InGa₂BAs₄ (Cm, no. 8) by DFT-r2SCAN → mean nearest-neighbour distance of As 2.227 Å
Sr4Zn2SbAsBi2 (Cm) by DFT-r2SCAN → mean nearest-neighbour distance of As 2.439 Å, mean nearest-neighbour distance of Sb 2.614 Å
K₆B₂As₃P (P1, no. 1) by DFT-r2SCAN → mean nearest-neighbour distance of As 1.870 Å